Crystal  Space group  Theory  Result
HgInAlS₄  I4̄  r2SCAN meta-GGA  hole mass in the heaviest direction 2.02 mₑ; holes' distance to the next band at their edge 0.40 eV; least vertical distance from the electrons' band to the next, near its edge 2.28 eV; holes' least distance to the next band, among the states near their edge 0.00 eV; distance from the electrons' edge to the other spin's 0.00 eV; distance from the holes' edge to the other spin's 0.00 eV
Cs3Na2H5  I4/mmm  r²SCAN+rVV10  density 3.14 g/cm³; energy above competing phases 4 meV/atom; cohesive energy 1.92 eV/atom
ZnSeO₃  Pnma  HSE06 hybrid DFT  calculated band gap 5.20 eV
YGeS  P4/nmm  r2SCAN meta-GGA  volume 20.9 Å³/atom
CuAu₅  P6̄2m  DFT (PBEsol)  logarithmic mean energy of the phonons that couple 9.0 meV; product of λ and the phonons' mean square energy 27 meV²
TlBiTi2O6  P4/mmm  r²SCAN+rVV10  energy of formation -2.41 eV/atom
In2SeS  C2  r²SCAN+rVV10  density-of-states mass of the electrons 0.26 mₑ; electron mass in the lightest direction 0.16 mₑ; electron mass in the heaviest direction 0.33 mₑ; electrons' distance to the next band at their edge 0.17 eV; density-of-states mass of the holes 1.40 mₑ; hole mass in the lightest direction 0.25 mₑ
ThPtSb  P6₃mc  r2SCAN meta-GGA  volume 25.0 Å³/atom
NaCuCO₃  P2₁/m  r²SCAN+rVV10  calculated Kane energy of the transition across the least direct gap 0.00 eV
BaCaAl₂Si₂  P6̄m2  anisotropic Eliashberg theory in PBEsol  superconducting temperature by anisotropic Eliashberg theory 0.8 K
Sc3SnC  Pm-3m  r2SCAN meta-GGA  phonon-limited resistivity at 300 K 25.5 μΩ cm
Na₅LuW₄O₁₆  C2/m  r2SCAN meta-GGA  density 5.64 g/cm³; energy above competing phases 43 meV/atom; cohesive energy 5.82 eV/atom